DFT results

## Y2VO5 (C2/c, monoclinic), In(V) defect, 1 of 4 replaced
GW (G0W0 from r2SCAN) results
remark: doubtful
calculated widest gap near the Fermi level: 3.057 eV

## CeNiB4 (I4/mmm, tetragonal), neutral Va(Ce) defect (21-fold site), 24-atom supercell, elemental reference states
r²SCAN results
defect formation energy: 5.00 eV

## spinel ZnGa2O4 (Fd-3m), Re substituting for Zn, 1 in 4
AM05 results
remark: doubtful: it includes the strain energy of another functional's geometry
substitution energy: 7.19 eV

## SrAg4 (I4/mmm, tetragonal)
r²SCAN results
volume: 23.2 Å³/atom

## BaNiSb (P213, cubic)
GGA-PBEsol results
volume: 26.5 Å³/atom

## CaSn2O4 (Imma, orthorhombic), As(Sn) defect (2-fold site), x_As = 25%
GGA-PBEsol results
net spin moment of the cell: 1 μB
largest spin moment on one atom: 0.191 μB

## SrPt3Ga4 (P4/mmm, tetragonal)
r2SCAN+SOC results
energy of formation: -0.77 eV/atom

## USbTe (P4/nmm, tetragonal), (100) surface, 10.6 Å thick
DFT-LDA results
net moment: 0.85 μB/atom

## ZnInF5 (C2/c, monoclinic), O(F) defect (site 1 of 3), 1 of 20 replaced
HISS results
calculated widest gap near the Fermi level: 4.842 eV
calculated gap between filled and empty levels: 4.842 eV
net spin moment of the cell: 1 μB
largest spin moment on one atom: 0.875 μB

## hexagonal Ga2S3, As(S) defect (site 1 of 3), 1 of 18 replaced
WC results
remark: doubtful: it includes the strain energy of another functional's geometry
substitution energy: 1.86 eV

## α-cristobalite GeO2 (P41212), Co substituting for Ge, 1 in 8
r²SCAN results
substitution energy: 3.40 eV

## Ga3Al2N4P (Cm, monoclinic), Hg(Al) defect (site 1 of 2), 1 of 6 replaced
r2SCAN+D3(BJ)-ATM results
substitution energy: 5.03 eV